We ran hybrid DFT (HSE06) on HfO2:Bi (12.5 cat%) in the monoclinic P21/c phase with compensating V_O on 3.12% of sites (stress-free, one quasi-random Hf28Bi4O62 cell) and found that its orientationally averaged static dielectric constant, clamped cell is 19.6, its smallest principal component of the clamped static dielectric tensor is 16.4, its intermediate principal value of the clamped static dielectric tensor is 19.7 and its largest principal static dielectric constant at fixed strain is 22.8. We ran r²SCAN+rVV10 with PBEsol's Born charges and ε∞ on Si-substituted anatase TiO2 (3 Si on Ti sites per 8 formula units) (one quasi-random cell, stress-free, space group P2, the ideal anatase cell's axes a ≤ b, single domain at 0 K and fixed strain) (remark: this method missed its lab check) and found that its average static dielectric constant is 24.8, its static dielectric constant ε_0 in the a direction is 26.6, its b-axis static k value is 26.6 and its static dielectric constant along c is 21.2.